Simulation summary

| crystal | method | remark | ballistic conductance per unit area across the (111) plane [×10¹⁵ S/m²] | average Sharvin conductance per unit area over all plane orientations [×10¹⁵ S/m²] |
|---|---|---|---|---|
| CrB-type yttrium monosilicide | HSE06 | not checked against measurements | 0.520 | 0.423 |